Calculated properties

With CCSD(T)//ωB97X-D3(BJ), we obtain for AlHBr2 → AlBr2 + H (gas phase) (remark: not checked against measurements) a bond dissociation energy at 0 K of 3.52 eV. Calculations on P42/nmc tetragonal HfO2, Sm on 18.8% of cation sites, compensating O vacancies on 4.69% of O sites (stress-free, one quasi-random Hf26Sm6O61 cell) with DFT (LDA) (remark: not checked against measurements; the tetragonal cell is distorted, and is tetragonal only on average; the cell is held, and may deform if free; nearer to cubic than to tetragonal) yield a mean optical permittivity of 5.05. With transition-state theory on HSE06-D3(BJ)//r2SCAN+rVV10, we obtain for MoCl5 adsorbed on a full inhibitor layer of butylphosphonic acid (bound by BuPO3H2 + H* → PC4H10O3* + H2; 5.1 per nm²) on H-terminated Si(100)-(2×1), one H per surface dimer atom (1.18 nm² cell, gas at 10 Pa) (remark: not checked against measurements; its electronic state is in doubt; with estimated vibrations) a log10 of the equilibrium fractional coverage by the intact molecule, ignoring reactions (400 °C) of -8.4. Calculations on HfO2 in the polar orthorhombic Pca2_1 structure with Ce replacing 6.25% of the cations, the dopants filling adjacent (001) cation planes of the polar phase in turn (stress-free, Hf30Ce2O64 cell, uniform polarization reversal with the polar and spacer layers swapping roles) with DFT-PBEsol (remark: not checked against measurements; another path to the same state is lower) yield a switching barrier of 80.9 meV per formula unit. With r2SCAN+rVV10, we obtain for Y-doped Pbcn HfO2 (6.25 cat.% Y) with compensating O vacancies on 1.56% of O sites (stress-free, one quasi-random Hf30Y2O63 cell) a mean Bader charge of Y of 2.25 e, a mean Bader charge of Hf of 2.73 e and a mean Bader charge of O of -1.37 e. Calculations on the first intermediate in the aqueous cleavage of the Si-H bond of Si(GeH3)2F-H (a cluster model of SiGe) by HF2⁻ (3 further explicit waters, etchant at 1 mol/L, associative path; at this point: adduct) with ωB97M-V/SMD//B3LYP-D4 yield a Si-H Wiberg bond order (bond to the leaving group) of 0.91, an intrinsic atomic orbital charge on the central Si of 0.88 e and an intrinsic atomic orbital charge on the leaving H of -0.17 e. With HSE06 on r2SCAN geometries, we obtain for an O atom (bonded to 3 In and 1 Zn; 3.99 Å from the defect) at an O vacancy (charge +2; the missing O was bonded to 2 In, 1 Ga and 1 Zn; nearest metals In at 2.1 Å, In at 2.3 Å, Ga at 2.4 Å, Zn at 2.9 Å and Ga at 3.3 Å) in amorphous In-Ga-Zn oxide (In:Ga:Zn = 3:1:2) (remark: such values missed their lab check; a learned potential made the glass; includes a lasting rearrangement of the glass; the sign means little, as η is near 1) a quadrupole coupling C_Q of ¹⁷O of -2.25 MHz. With rev-vdW-DF2//r2SCAN+rVV10, we obtain for the reaction O-SiMe3* + SiH2Cl2 → O-SiH2Cl* + SiMe3Cl (inhibitor's displacement; following O-H* + SiMe3(NMe2) → O-SiMe3* + HNMe2; the grafted Si is bonded to one O of the surface) on SiO2(101) surface (α-cristobalite) bearing 4.9 OH/nm² as single silanols (1.63 nm² cell) (remark: not checked against measurements) an activation barrier (from the adsorbed state) of 2.14 eV, a transition-state energy (relative to the separated reactants) of 1.74 eV and an overall barrier (largest rise from any state to a later one, desorption included) of 2.14 eV. With RPBE, we obtain for tetragonal molybdenum disilicide a lattice constant a of 3.2311 Å and a lattice constant c of 7.9049 Å. In the lab, MoSi2 (I4/mmm) shows a = 3.2, c = 7.8 Å (tetragonal). With DFT-PBEsol, we obtain for Hf0.5Zr0.5O2 (polar orthorhombic, Pca2_1) co-doped with Y on 6.25% and Sc on 6.25% of cation sites, with charge-compensating vacancies on 3.12% of the O sublattice (stress-free, one quasi-random Hf14Zr14Y2Sc2O62 cell, uniform polarization reversal with the polar and spacer layers swapping roles) (remark: not checked against measurements; the polar phase is strongly distorted) a switching barrier of 40.4 meV per formula unit, an energy of the reversed state relative to the start, with the dopants left in place of 36.0 meV per formula unit and a spontaneous polarization (half the charge switched along c) of 36.5 μC/cm². Calculations on dissociation of adsorbed cyclo[C(CH2CH3)CH(O)CHCHCHCH] into cyclo[C(CH2CH2)CH(O)CHCHCHCH]* and H* on Ru(10-15) with rev-vdW-DF2 (remark: not checked against measurements) yield a reaction energy (each species adsorbed separately) of -0.35 eV. Calculations on the elementary step Ta(CH3)3Cl* + AlH(CH3)2Cl* → Ta(CH3)4Cl* + AlH(CH3)Cl* on Al-terminated Al3Ta(110) with rev-vdW-DF2 (remark: close to its periodic image, so may depend on the cell's size) yield a Al-C distance in the transition state (breaking bond) of 3.21 Å, a Ta-C distance in the transition state (forming bond) of 3.27 Å, a magnitude of the transition state's imaginary frequency (rigid slab) of 87 cm-1, a net Bader charge on the adsorbate in the transition state of -2.62 e and a zero-point correction to the forward barrier of 0.03 eV. With HSE06-D3(BJ)//r2SCAN+rVV10, we obtain for the reaction GeH3* + H* → GeH2* + H2(g) (elimination from an adsorbed fragment; the group's H leaves with the other site's H) at two bonded surface atoms (Ge-GeH3 and Ge-H) on otherwise H-terminated Si(110) (1.25 nm² cell) (remark: not checked against measurements; the path's product lies well above the lowest) a reaction energy (to the separated products) of 1.88 eV, a reaction energy (to the adsorbed products, before desorption) of 1.78 eV and a desorption energy of the gaseous product of 0.10 eV. With B2GP-PLYP-D3(BJ)//ωB97X-D3(BJ), we obtain for the gas-phase ion-pair formation e⁻ + Nb(NtBu)(OH)3 → Nb(OH)3⁻ + NtBu⁺ (rearranged) + e⁻ (remark: not checked against measurements; spin-contaminated) a thermochemical threshold energy at 0 K of 11.75 eV. Calculations on the gas-phase dissociative ionization e⁻ + GaH3(CO) → GaH3⁺ (as loosely held pieces) + CO + 2 e⁻ with ωB97M-V//ωB97X-D3(BJ) (remark: not checked against measurements) yield a thermochemical threshold energy at 0 K of 10.52 eV. Calculations on the initial uptake of tetrakis(dimethylamido)hafnium after the inhibitor trimethoxy(propyl)silane (100 Pa; a layer with a one-molecule gap in each cell wherever it stays) on bare W(110) versus AlN(0001), with NH2 on three in four of the top Al atoms and NH3 on the rest (precursor at 10 Pa) with transition-state theory on rev-vdW-DF2//r2SCAN+rVV10 (no better than guessing on published processes) (remark: this method missed its lab check on sticking probabilities; first steps on ideal surfaces, not a film's selectivity; this approach missed its lab check on selectivity) yield a log10 of the uptake rate on W(110) over that on AlN (150 °C) of 11.4. Calculations on a Ga atom (bonded to 4 O; 2.87 Å from the defect) at interstitial H (charge +1; as a hydroxyl; nearest metals Ga at 2.4 Å, In at 2.4 Å, Zn at 2.5 Å, Ga at 2.6 Å and Ga at 2.9 Å) in non-crystalline In–Ga–Zn oxide with [In]:[Ga]:[Zn] = 2:3:1 with DFT-r2SCAN (remark: not checked against measurements; a learned potential made the glass; without the cell's charged background, about 0.2 eV higher per unit of positive charge; with the core hole its sign may differ) yield an initial-state Ga 1s binding-energy shift (relative to its element's mean in the defect-free film) of 0.27 eV and an initial-state Ga 1s binding-energy shift (relative to the same atom without the defect) of 0.09 eV. Calculations on Si dangling bond back-bonded to two Si and one O near the interface of the HfO2/SiO2/Si(001) stack (0.6 Å into the Si from interface 1, the upper (001) face of Si against SiO2, total charge 0, reaction: Si-H + H′2 → Si-H′ + HH′) with HISS (remark: one path at one site in one model; more than one step, with one saddle converged; the same calculation in HSE06 missed its lab check) yield an energy of the transition state relative to the neutral passivated site alone and H2 in the gas of 2.51 eV. With PBEsol + transition-state theory with r2SCAN vibrations, we obtain for the Hf adatom on Al-terminated D022 Al3Hf(112) (top atoms shifted to the lowest form found in the cut's own cell) (remark: the same calculation in r2SCAN missed its lab check on pure metals' adatoms; its lowest form is Hf on Al's site plus Al adatom; a lower path may exist; no saddle was resolved above the path's highest minimum; the saddle point is unconfirmed) a log10 of the defect's own diffusion coefficient in cm²/s at 300 °C (along [11-1]) of -16.4, a log10 of the surface mass-transport diffusivity δD in cm³/s at 100 °C (along [11-1], stoichiometric crystal) of -54.5, a log10 of the surface mass-transport diffusivity δD in cm³/s at 300 °C (along [11-1], stoichiometric crystal) of -38.7 and a log10 of the surface mass-transport diffusivity δD in cm³/s at 400 °C (along [11-1], stoichiometric crystal) of -34.3. With PBEsol ΔSCF on r2SCAN+rVV10 geometries, we obtain for a Si atom (bonded to 2 H and 2 Cl, and to N of the surface) of intact adsorbed SiH2Cl2 on clean (100)-oriented TiN surface (coverage 0.86 per nm²) (remark: its lab check passed, but had no case like this; at best metastable, as a reacted form is lower) a core-level Si 2p3/2 binding energy (from the Fermi level, calibrated to one measured line) of 101.74 eV. Calculations on a Ga atom (bonded to 5 O; to 4 O without the defect; 3.63 Å from the defect) at an O vacancy (charge +2; the missing O was bonded to 3 Ga; nearest metals Ga at 2.4 Å, Ga at 2.5 Å, Ga at 2.6 Å, Ga at 3.5 Å and Ga at 3.5 Å) in amorphous Ga2O3 with DFT-r2SCAN (remark: not checked against measurements; a learned potential made the glass; includes a lasting rearrangement of the glass; without the cell's charged background, about 0.2 eV higher per unit of positive charge; with the core hole its sign may differ) yield an initial-state Ga 1s binding-energy shift (relative to its element's mean in the defect-free film) of 0.19 eV and an initial-state Ga 1s binding-energy shift (relative to the same atom without the defect) of 0.00 eV. Calculations on Be on Si's site in GeSi3 (P-4m2) (an ordered alloy, on the 2g site with 2 Si + 2 Ge neighbours at a mean 2.38 Å) with r2SCAN with HSE06 band edges (remark: may be too deep; only probably shallow; this method missed its lab check) yield a transition level above valence band (0/-1) of 0.05 eV and a transition level below conduction band (0/-1) of 0.88 eV. Calculations on CH3CH(CH3)NCHCHNH* dissociation to CH3CH(CH3)NCHCHN* + H* on the NiSi(111) surface exposing both Ni and Si with optB88-vdW//rev-vdW-DF2 (remark: the same calculation in rev-vdW-DF2 missed its lab check) yield an energy of the transition state relative to the gas-phase reactant of -2.33 eV. With DFT (LDA), we obtain for Hf0.5Zr0.5O2 (polar orthorhombic, Pca2_1) co-doped with La on 12.5% and Ce on 6.25% of cation sites, with charge-compensating vacancies on 3.12% of the O sublattice (stress-free, one quasi-random Hf13Zr13La4Ce2O62 cell, single domain, axis 1 the long one and 3 along the polarization as counted from fluorite) (remark: not checked against measurements; the polar phase is strongly distorted) an elastic constant C11 of 354 GPa, an elastic constant C22 of 383 GPa, an elastic constant C33 of 377 GPa, an elastic constant C23 of 145 GPa, an elastic constant C13 of 131 GPa and an elastic constant C12 of 144 GPa. Calculations on an O atom (bonded to 1 In, 1 Ga and 2 Zn; 3.25 Å from the defect) at interstitial H (charge +1; as a hydroxyl; nearest metals In at 2.3 Å, In at 2.6 Å, Zn at 2.6 Å, In at 2.6 Å and In at 2.8 Å) in non-crystalline In–Ga–Zn oxide with [In]:[Ga]:[Zn] = 4:1:1 with DFT-r2SCAN (remark: such values missed their lab check; a learned potential made the glass) yield a quadrupole coupling C_Q of ¹⁷O of 3.74 MHz and a field-gradient asymmetry η of 0.57. Calculations on an O atom (bonded to 4 Zn; 3.48 Å from the defect) at an O vacancy holding one H (charge +1; as H on metal; the missing O was bonded to 4 Zn; nearest metals Zn at 1.9 Å, Zn at 2.0 Å, Zn at 2.0 Å, Zn at 2.8 Å and Zn at 3.1 Å) in amorphous In-Zn mixed oxide with a molar In-to-Zn ratio of 1:5 with DFT-r2SCAN (remark: not checked against measurements; a learned potential made the glass; without the cell's charged background, about 0.2 eV higher per unit of positive charge; with the core hole its sign may differ) yield an initial-state O 1s binding-energy shift (relative to its element's mean in the defect-free film) of -0.14 eV and an initial-state O 1s binding-energy shift (relative to the same atom without the defect) of -0.10 eV. Calculations on F on O's site in amorphous In-Zn oxide (In:Zn = 1:3) (at an O site originally bonded to Zn at 1.92 Å, Zn at 1.96 Å, Zn at 1.99 Å, Zn at 2.02 Å) with HISS (remark: a learned potential made the glass; not checked against measurements; one site in one model; includes a lasting rearrangement of the glass) yield a transition level below conduction band (+1/-1) of -1.20 eV. With HSE06 on r2SCAN geometries, we obtain for an O atom (bonded to 2 Ga and 1 Zn; 2.90 Å from the defect) at interstitial H (charge +1; as a hydroxyl; nearest metals Ga at 2.4 Å, Ga at 2.6 Å, In at 2.6 Å, Ga at 2.8 Å and Ga at 2.9 Å) in non-crystalline In–Ga–Zn oxide with [In]:[Ga]:[Zn] = 1:4:1 (remark: such values missed their lab check; a learned potential made the glass; includes a lasting rearrangement of the glass) a quadrupole coupling C_Q of ¹⁷O of 4.75 MHz. Calculations on gaseous SiMe2(NC4H8) (name: dimethyl(pyrrolidino)silicon) with ωB97X-D3(BJ) yield a Si-C distance (center to ligand) of 1.882 Å, a Si-N distance of 1.730 Å, a C-Si-C angle of 110 degrees and a C-Si-N angle of 108 degrees. Calculations on the gas-phase reaction Al(CH3CH(CH3)O)(CH3)2 + cyclo[OSiH2OSiH2] → Al(OSiH2OSiH2CH3)(CH3CH(CH3)O)(CH3) (second reactant: a molecular model of a siloxane ring of two Si; surface modeled: silica) with transition-state theory with Eckart tunneling on PW6B95-D3(BJ)//ωB97X-D3(BJ) (remark: not checked against measurements; overstated, as the saddle lies below the reactants) yield a log10 of the rate constant in cm³ molecule⁻¹ s⁻¹ (100 °C, high-pressure limit) of -9.6, a log10 of the rate constant in cm³ molecule⁻¹ s⁻¹ (200 °C, high-pressure limit) of -10.6, a log10 of the rate constant in cm³ molecule⁻¹ s⁻¹ (300 °C, high-pressure limit) of -11.5 and a log10 of the rate constant in cm³ molecule⁻¹ s⁻¹ (400 °C, high-pressure limit) of -12.2. Calculations on the reaction H* + H* → H2(g) (recombinative desorption) at neighbouring atoms of two dimers in one row (Si-H and Si-H) on otherwise clean Si(001)-2×1 with one Sb atom occupying the closest equivalent top site that is not bonded to the site (2.36 nm² cell) with r2SCAN+rVV10 (remark: not checked against measurements; a bare dimer is flat rather than buckled in some state) yield a reaction energy (to the separated products) of 2.03 eV and a reaction energy (to the adsorbed products, before desorption) of 2.15 eV. Calculations on the removal of one surface atom as CuCl(g) on initially unpassivated copper (110) surface with chlorine adsorbed to an areal density of 5.6 atoms/nm² (0.72 nm² cell) with rev-vdW-DF2//r2SCAN+rVV10 (remark: not checked against measurements; an upper bound) yield a removal energy (at the easiest site found, with any ligands taken from the surface) of 3.74 eV.